DFT results

Calculations on cubic AlPt3 in No. 221 ((111) in-plane biaxial strain of +1%) with AM05 yield a density of states within about 0.2 eV of the Fermi energy of 0.696 states/eV per atom and a mean Fermi speed of 3.807 10⁵ m/s.